Q: What does r2SCAN give for Ni₆GeTe₂ (I4mm)?
A: The DOS(EF) is 0.56 per eV per atom.

Task: estimate the r2SCAN+rVV10 result for MgSnSb (P2₁/m).
Answer: DOS(EF) 0.24 per eV per atom

Task: estimate the r2SCAN result for Sr₂MgIn₃ (Cm).
Answer: DOS(EF) 0.36 per eV per atom

Q: What does r2SCAN give for magnesium silicide (Mg₂Si) (P4/nmm)?
A: The DOS(EF) is 0.28 per eV per atom.

Task: estimate the r2SCAN result for PtZn₄ (Im3̄m).
Answer: DOS(EF) 0.11 per eV per atom

Q: What does r2SCAN give for V2Pd6Au (C2/m)?
A: The DOS(EF) is 0.68 per eV per atom.

Q: What does r2SCAN give for Ta₄C₃ (C2/m)?
A: The DOS(EF) is 0.33 per eV per atom.

Q: What does r2SCAN give for Ta4NbRh (Cmmm)?
A: The DOS(EF) is 0.53 per eV per atom.

Task: estimate the r2SCAN result for TiW₃Fe₈ (P3m1).
Answer: DOS(EF) 0.87 per eV per atom

Q: What does r2SCAN give for Sr2CaGa4 (Immm)?
A: The DOS(EF) is 0.55 per eV per atom.

Q: What does r2SCAN give for La₄CoSi (P1̄)?
A: The DOS(EF) is 0.78 per eV per atom.

Q: What does r2SCAN give for Y₂ZnSi₂ (C2/m)?
A: The DOS(EF) is 0.54 per eV per atom.

Task: estimate the r2SCAN result for Y₂RhIn (P4/mmm).
Answer: DOS(EF) 0.55 per eV per atom

Task: estimate the r2SCAN result for Y₂Pd₃AlGe₄ (P4̄m2).
Answer: DOS(EF) 0.21 per eV per atom

Task: estimate the r2SCAN result for La₂NiPtSi₄ (Amm2).
Answer: DOS(EF) 0.50 per eV per atom

Q: What does r2SCAN+rVV10 give for Pa₂Br₈F (Immm)?
A: The DOS(EF) is 1.01 per eV per atom.

Q: What does r2SCAN give for MgTi₃N (Cmcm)?
A: The DOS(EF) is 0.58 per eV per atom.

Q: What does r2SCAN+rVV10 give for Ba₂Au₄BiSb₃ (P4̄m2)?
A: The DOS(EF) is 0.40 per eV per atom.

Q: What does r2SCAN give for Sr₂TiPt₄Ge₃ (P4̄m2)?
A: The DOS(EF) is 0.46 per eV per atom.

Task: estimate the r2SCAN result for Mg2FeIr5B2 (P4/mbm).
Answer: DOS(EF) 0.27 per eV per atom

Q: What does r2SCAN+rVV10 give for Sr₃Mg₂Bi₄ (C2/m)?
A: The DOS(EF) is 0.17 per eV per atom.

Q: What does r2SCAN give for Ca3RhZn3 (C2/m)?
A: The DOS(EF) is 0.64 per eV per atom.

Q: What does r2SCAN+rVV10 give for BiPd₂F₈ (C2/m)?
A: The DOS(EF) is 0.10 per eV per atom.

Task: estimate the r2SCAN result for NiScPa2S5 (Cmc21).
Answer: DOS(EF) 0.48 per eV per atom

Task: estimate the r2SCAN result for MgAu₂Zn (P4/mmm).
Answer: DOS(EF) 0.25 per eV per atom

Q: What does r2SCAN give for BaAg₂Au₉ (R3̄m)?
A: The DOS(EF) is 0.27 per eV per atom.

Q: What does r2SCAN+rVV10 give for La₃PSe₂ (C2/c)?
A: The DOS(EF) is 0.41 per eV per atom.

Q: What does r2SCAN give for Y₂RuSnC (P4/mmm)?
A: The DOS(EF) is 0.44 per eV per atom.

Q: What does r2SCAN give for Ca₂PtGe₂Si (Fmmm)?
A: The DOS(EF) is 0.34 per eV per atom.

Task: estimate the r2SCAN result for SrAg3Zn2 (Cmcm).
Answer: DOS(EF) 0.38 per eV per atom

Q: What does r2SCAN give for HfZrAuN (Cmcm)?
A: The DOS(EF) is 0.28 per eV per atom.

Q: What does r2SCAN give for PtCu₆Zn₂ (C2/m)?
A: The DOS(EF) is 0.27 per eV per atom.